Formula & Space group & System & Functional & Remark & Result \\
\hline
AgTi2(PO4)3 & R-3c & holes & r²SCAN with spin–orbit coupling & - & highest power factor normalised by the relaxation time at 300 K 8.6 ×10¹⁰ W/(m K² s); highest power factor normalised by the relaxation time at 600 K 12 ×10¹⁰ W/(m K² s); highest power factor normalised by the relaxation time at 900 K 11 ×10¹⁰ W/(m K² s) \\
Y$_{6}$PdBr$_{10}$ & P$\bar{1}$ & electron transport & HSE06 with spin–orbit coupling & - & highest power factor normalised by the relaxation time at 300 K 11 ×10¹⁰ W/(m K² s); highest power factor normalised by the relaxation time at 600 K 25 ×10¹⁰ W/(m K² s); highest power factor normalised by the relaxation time at 900 K 34 ×10¹⁰ W/(m K² s) \\
kesterite Cu2ZnGeS4 & I-4 & holes & r²SCAN with spin–orbit coupling & The undoped crystal's own electrons and holes change the coefficient by 10 μV/K or more up to 10¹⁸ per cm³ at 900 K, and the second set's often at heavier doping and lower temperature too. Those values hang on the gap, and on giving electrons and holes the same relaxation time. r2SCAN usually makes a gap too narrow. HSE06 gives these bands a gap of 1.91 eV & highest power factor normalised by the relaxation time at 300 K 17 ×10¹⁰ W/(m K² s); highest power factor normalised by the relaxation time at 600 K 46 ×10¹⁰ W/(m K² s); highest power factor normalised by the relaxation time at 900 K 68 ×10¹⁰ W/(m K² s) \\
ThCuPO & P4/nmm & electron transport & r²SCAN with spin–orbit coupling & The undoped crystal's own electrons and holes change the coefficient by 10 μV/K or more up to 10²⁰ per cm³ at 300 K, up to 10²⁰ at 600 K and up to 10²⁰ at 900 K, and the second set's often at heavier doping and lower temperature too. Those values, of which some even have their sign reversed, hang on the overlap, and on giving electrons and holes the same relaxation time. r2SCAN can close a real gap & highest power factor normalised by the relaxation time at 300 K 2.7 ×10¹⁰ W/(m K² s); highest power factor normalised by the relaxation time at 600 K 7.0 ×10¹⁰ W/(m K² s); highest power factor normalised by the relaxation time at 900 K 13 ×10¹⁰ W/(m K² s) \\
NaSrAs & P-62m & holes & r²SCAN with spin–orbit coupling & - & highest power factor normalised by the relaxation time at 300 K 5.6 ×10¹⁰ W/(m K² s); highest power factor normalised by the relaxation time at 600 K 20 ×10¹⁰ W/(m K² s); highest power factor normalised by the relaxation time at 900 K 34 ×10¹⁰ W/(m K² s) \\
In$_{2}$Te$_{3}$ & Cc & p-type conduction & r²SCAN with spin–orbit coupling & The undoped crystal's own electrons and holes change the coefficient by 10 μV/K or more up to 10¹⁸ per cm³ at 900 K, and the second set's often at heavier doping and lower temperature too. Those values hang on the gap, and on giving electrons and holes the same relaxation time. r2SCAN usually makes a gap too narrow. HSE06 gives these bands a gap of 1.03 eV & highest power factor normalised by the relaxation time at 300 K 3.5 ×10¹⁰ W/(m K² s); highest power factor normalised by the relaxation time at 600 K 10 ×10¹⁰ W/(m K² s); highest power factor normalised by the relaxation time at 900 K 17 ×10¹⁰ W/(m K² s) \\
CuZn$_{2}$AlSe$_{4}$ & I$\bar{4}$2m & p-type conduction & HSE06 with spin–orbit coupling & - & highest power factor normalised by the relaxation time at 300 K 10 ×10¹⁰ W/(m K² s); highest power factor normalised by the relaxation time at 600 K 35 ×10¹⁰ W/(m K² s); highest power factor normalised by the relaxation time at 900 K 59 ×10¹⁰ W/(m K² s) \\
Sb$_{3}$AsTe$_{6}$ & P2$_{1}$/m & electron transport & r²SCAN with spin–orbit coupling & The undoped crystal's own electrons and holes change the coefficient by 10 μV/K or more up to 10¹⁸ per cm³ at 300 K, up to 10¹⁹ at 600 K and up to 10²⁰ at 900 K, and the second set's often at heavier doping and lower temperature too. Those values hang on the gap, and on giving electrons and holes the same relaxation time. r2SCAN usually makes a gap too narrow. HSE06 gives these bands a gap of 0.28 eV & maximum PF/τ at 300 K with a Seebeck coefficient of at least 100 μV/K in magnitude 3.4 ×10¹⁰ W/(m K² s); maximum PF/τ at 600 K with a Seebeck coefficient of at least 100 μV/K in magnitude 9.1 ×10¹⁰ W/(m K² s) \\